First-principles data

We ran r²SCAN on an In atom (neighbours O at 2.04, 2.04, 2.05 and 2.10 Å; nearest metal Ga at 3.04 Å) in amorphous InGaZnO4 of low density (5.24 g/cm³) (defect-free, quenched sample 8) (remark: not checked against measurements; a learned potential made the glass) and found that its initial-state In 1s binding-energy shift (relative to its element's mean in the defect-free film) is 0.00 eV.